DFT results

Task: estimate the WC result for Pb4Se3S (Pm-3m, No. 221).
Answer: cell volume per atom 28 Å^3/atom

Q: What does GGA-PBE give for the LiFeP (100) surface (P4/nmm, No. 129) (thickness t = 5.5 Å) (remark: doubtful)?
A: The DOS within ~0.2 eV of E_F is 0.913 states/eV per atom.

Q: What does GGA-PBEsol give for InGaAl2O6 (Cm, No. 8)?
A: The cell volume per atom is 11 Å^3/atom.

Task: estimate the GGA-PBE result for TaNb3O8 (Cmmm, No. 65).
Answer: DOS within ~0.4 eV of E_F 0.469 states/eV per atom

Task: estimate the GGA-PBE result for TiSiN2S (Cm, No. 8) (remark: doubtful).
Answer: electron band mass 1.82 m_e

Q: What does GGA-PBEsol give for a neutral vacant sodium site in P2-sodium cobalt oxide (32-atom supercell, referenced to the pure elements)?
A: The energy of formation is 1.6 eV.

Task: estimate the SevenNet-0 (machine-learned potential) result for ScTaO4 (C2/m).
Answer: bulk modulus B_0 153 GPa

Task: estimate the PBE+D3(BJ) result for an ultrathin sheet of Ta2PdS6 (C2/m, No. 12) (thickness 1 layer).
Answer: work function 5.5 eV

Q: What does LDA give for an ultrathin sheet of indium(II) selenide (R3m, No. 160) (3-layer stack)?
A: The energy of cleavage is 0.2 J/m^2.

Q: What does WC give for AgAl (P-6m2) (remark: doubtful: it includes the strain energy of another functional's geometry)?
A: The heat of formation is -0.1 eV atom⁻¹.

Q: What does HSE06@PBE give for Hf3ZrO8 (Amm2)?
A: The calculated widest gap in the density of states around E_F is 6.377 eV and the calculated occupied-unoccupied gap is 6.377 eV.

Q: What does HSEsol give for Al8As2PN5 (P1, No. 1) (small pair separation)?
A: The calculated occupied-unoccupied gap is 0.000 eV.